Simulation summary

Ba2Si2HF (Amm2) by DFT-r2SCAN -> volume per atom 23.9 Å3/atom
NaInGe2O6 pyroxene by DFT-r2SCAN (remark: without LO-TO splitting) -> top zone-centre optical mode 888 1/cm
Ni2Si5P7 (C2) by DFT-r2SCAN -> calculated bandgap energy 0.16 eV
CaLaNSe (R3m) by DFT-r2SCAN -> formation enthalpy -1.82 eV/atom
PbThSe (P4/nmm) by PBEsol with the coupling to phonons -> electronic heat capacity coefficient γ_el 3.09 mJ/(mol K²)
LiLuI3 (P6322) by r²SCAN+rVV10 -> formation enthalpy -1.25 eV/atom
CaZnGa (P-6m2) by DFT-PBEsol -> volume per atom 20.4 Å3/atom
Sr2PbO3 (P-3m1) by DFT-r2SCAN -> formation enthalpy -2.33 eV/atom
Li4ZnO3 (C2) by the Bethe-Salpeter equation (on r²SCAN's bands) -> lowest singlet exciton binding energy from the Bethe–Salpeter equation 0.771 eV, splitting between the lowest singlet and the lowest bright exciton 0.000 meV, total oscillator strength of the first bright excitonic transition 1.37 per nm³, f_osc (first bright exciton, optimal polarization) 4.1 per nm³, singlet–triplet exchange splitting of the lowest exciton 188.0 meV
Hf2BBi (R-3m) by DFT-PBEsol -> resistivity ρ at 300 K 30.6 μΩ·cm
Ba2Pb(BO3)2 (C2/m) by DFT-r2SCAN -> largest principal effective mass of holes 17.07 m_e, separation ΔE between the top valence band and the next lower band at the hole band edge 1.19 eV, minimum energy separation to the next conduction band for states near the CBM 0.93 eV, minimum splitting between the top two valence bands near the VBM 1.01 eV
RbHClF (Pmn21) by DFT-r2SCAN (remark: without LO-TO splitting) -> top zone-centre optical mode 2758 1/cm